| compound | symmetry | case | method | result |
|---|---|---|---|---|
| zinc carbodiimide (ZnCN2) | R-3m | - | HSE03 | lowest photon energy hν with α ≥ 10 μm⁻¹ 5.174 eV; optical reflectance for 589 nm light 13.59 %; refractive index at 589 nm 2.168; absorption index k at 589 nm 0.000; refractive index at 193 nm 2.059; absorption index k at 193 nm 1.382 |
| Ag2PbSe3 | Cmc21 | - | MACE-MPA-0 (machine-learned potential) | Voigt–Reuss–Hill shear modulus 6.55 GPa; aggregate Young's modulus Y (VRH) 18.68 GPa; maximum phonon frequency at Γ (simulation cell) 174.1 cm⁻¹; ν_VRH 0.426; polycrystalline P-wave velocity 2.873 km/s; transverse elastic wave velocity in the polycrystal 1.031 km/s |
| AgBaS2 | Cmcm | - | HSE | V/N 26 Å^3/atom |
| Mg4Ru2CuAg | P4/mmm | 1 + 1 superlattice | HSE | elastic tensor component C33 154.9 GPa; elastic tensor component C44 74.57 GPa; ν_VRH 0.259; polycrystalline P-wave velocity 5.344 km/s; transverse elastic wave velocity in the polycrystal 3.049 km/s; θ_D^el 404.5 K |